Compound & System & Theory & Remark & Result \\
\hline
first transition state (TS1) in the aqueous reaction of H2O with GeH(SiH3)2-OH (SiGe model cluster, Ge-O bond cleavage) & 3 further explicit waters, in pure water, associative path; at this point: Ge-O forms and 2 H transfers & ωB97M-V/SMD//B3LYP-D4 & - & bond order (Wiberg) of the Ge–O linkage to the departing fragment 0.40; partial charge on the central Ge from IAO population analysis 0.43 e; IAO charge on the leaving O -0.72 e; Ge-O WBO (bond being formed) 0.26 \\
INT3 of Ge-O bond hydrolysis in the Ge(OH)3-OGe(OH)3 cluster model of GeO2 in water & 6 further explicit waters, in pure water, associative path; at this point: adduct & ωB97M-V/SMD//B3LYP-D4 & - & bond order (Wiberg) of the Ge–O linkage to the departing fragment 0.21; partial charge on the central Ge from IAO population analysis 1.74 e; IAO charge on the leaving O -0.83 e \\
the intermediate in the aqueous cleavage of the Ge-O bond of GeH2(GeH3)-OH (a cluster model of germanium) by OH⁻ & 3 further explicit waters, etchant at 1 mol/L, associative path; at this point: adduct & ωB97M-V/SMD//B3LYP-D4 & - & bond order (Wiberg) of the Ge–O linkage to the departing fragment 0.43; partial charge on the central Ge from IAO population analysis 0.69 e; IAO charge on the leaving O -0.93 e \\
intermediate 3 for the H3PO4-mediated scission of the Ge–O bond in Ge(OH)3–OGe(OH)3 (model cluster for GeO2) in water & 1 further explicit water, etchant at 1 mol/L, associative path; at this point: adduct & ωB97M-V/SMD//B3LYP-D4 & - & bond order (Wiberg) of the Ge–O linkage to the departing fragment 0.29; partial charge on the central Ge from IAO population analysis 1.76 e; IAO charge on the leaving O -0.78 e \\
second intermediate in the aqueous cleavage of the Ge-O bond of Ge(OH)F2-OSiH3 (a cluster model of SiGe's oxide) by HF with H3O⁺ & 3 further explicit waters, etchant at 1 mol/L, its parts already together, associative path; at this point: adduct & ωB97M-V/SMD//B3LYP-D4 & - & bond order (Wiberg) of the Ge–O linkage to the departing fragment 0.59; partial charge on the central Ge from IAO population analysis 1.84 e; IAO charge on the leaving O -0.95 e \\
third transition state for cleavage of the Ge–O bond in the GeO2 cluster model Ge(OH)3-OGe(OH)3 by HF2⁻ in aqueous solution & 6 further explicit waters, etchant at 1 mol/L, associative path; at this point: Ge-O breaks & ωB97M-V/SMD//B3LYP-D4 & the vibrations don't confirm a saddle & bond order (Wiberg) of the Ge–O linkage to the departing fragment 0.11; partial charge on the central Ge from IAO population analysis 1.81 e; IAO charge on the leaving O -0.85 e \\
second intermediate species formed as HF splits the germanium–oxygen bond of Ge(OH)-OGeOH (a cluster mimicking GeO) in aqueous solution & 3 further explicit waters, etchant at 1 mol/L, associative path; at this point: adduct & ωB97M-V/SMD//B3LYP-D4 & - & bond order (Wiberg) of the Ge–O linkage to the departing fragment 0.71; partial charge on the central Ge from IAO population analysis 0.86 e; IAO charge on the leaving O -0.93 e; bond order (Wiberg) of the new Ge–F linkage 0.50 \\
second intermediate species formed as HF splits the germanium–oxygen bond of Ge(OH)3-OGe(OH)3 (a cluster mimicking GeO2) in aqueous solution & 2 further explicit waters, etchant at 1 mol/L, associative path; at this point: adduct & ωB97M-V/SMD//B3LYP-D4 & - & bond order (Wiberg) of the Ge–O linkage to the departing fragment 0.39; partial charge on the central Ge from IAO population analysis 1.79 e; IAO charge on the leaving O -0.80 e; bond order (Wiberg) of the new Ge–F linkage 0.52 \\
first saddle point on the aqueous acid-hydrolysis path with H3O⁺ for Ge-O bond cleavage in the SiGe model cluster GeH(SiH3)2-OH & 3 further explicit waters, etchant at 1 mol/L, associative path; at this point: Ge-O forms and H transfer & ωB97M-V/SMD//B3LYP-D4 & - & bond order (Wiberg) of the Ge–O linkage to the departing fragment 0.55; partial charge on the central Ge from IAO population analysis 0.45 e; IAO charge on the leaving O -0.74 e; Ge-O WBO (bond being formed) 0.11 \\
first transition state in the aqueous cleavage of the Ge-O bond of GeH(GeH3)2-OH (a cluster model of germanium) by water & 3 further explicit waters, in pure water, associative path; at this point: Ge-O forms and 2 H transfers & ωB97M-V/SMD//B3LYP-D4 & - & bond order (Wiberg) of the Ge–O linkage to the departing fragment 0.39; partial charge on the central Ge from IAO population analysis 0.51 e; IAO charge on the leaving O -0.72 e; Ge-O WBO (bond being formed) 0.26 \\